orthorhombic Cr2O6Si (Pnnm, #58) by r2SCAN+U → average volume per atom 9.5 A^3/atom
Rh5Be7 (Immm) by DFT-r2SCAN → Rh-4d N(EF) per eV per Rh atom 0.32
tetragonal indium tantalate (InTaO4) (I41md, #109) by r2SCAN shifted to the HSE06 gap → index of refraction at 589 nm for light polarized perpendicular to the c-axis 2.09, real part of the refractive index for E ∥ c at 589 nm 2.20
orthorhombic CoFeGe4 (Cmmm, #65) by DFT-r2SCAN → stiffness matrix element C11 318 GPa, stiffness matrix element C12 -10.1 GPa, stiffness matrix element C13 73.0 GPa, stiffness matrix element C22 315 GPa, stiffness matrix element C23 76.2 GPa, stiffness matrix element C33 163 GPa